{"compound": "ZnGeSb₂", "space_group": "No. 115", "system": "2D sheet, layer number N = 1", "method": "PET-OMAD-S (machine-learned potential)", "remark": "doubtful: it includes the strain energy of another functional's geometry", "formation energy from the elements [eV per atom]": 0.27}
{"compound": "Cd2Hg2ZnTe5", "space_group": "R3m", "method": "PBEsol", "formation energy from the elements [eV per atom]": -0.27}
{"compound": "Hf3Se5S", "space_group": "P31m", "method": "rev-vdW-DF2", "formation energy from the elements [eV per atom]": -1.43}
{"compound": "TiMoN₂", "space_group": "No. 164", "method": "AM05", "remark": "doubtful: it includes the strain energy of another functional's geometry", "formation energy from the elements [eV per atom]": -1.30}
{"compound": "Mg₅ZnGaAl₃O₁₂", "space_group": "No. 8", "method": "PBE", "formation energy from the elements [eV per atom]": -2.47}
{"compound": "In6Se5S", "space_group": "Cm", "method": "vdW-DF-cx", "remark": "doubtful: it includes the strain energy of another functional's geometry", "formation energy from the elements [eV per atom]": -0.53}
{"compound": "ScGaAl₂O₆", "space_group": "No. 146", "method": "WC", "remark": "doubtful: it includes the strain energy of another functional's geometry", "formation energy from the elements [eV per atom]": -2.89}
{"compound": "Zr₃GeO₈", "space_group": "No. 121", "method": "r²SCAN", "remark": "doubtful: it includes the strain energy of another functional's geometry", "formation energy from the elements [eV per atom]": -3.28}